DFT results

At the PET-MAD, in a cluster expansion on structures that the potential relaxed and DFT didn't level, CaGe3Th (space group P-4m2, tetragonal) (pair: Ca Th) (remark: or higher) shows a disordering temperature T_dis (MLIP-CE) of 4000 K and an onset temperature of the fully disordered phase (ML-potential cluster expansion) of 4000 K.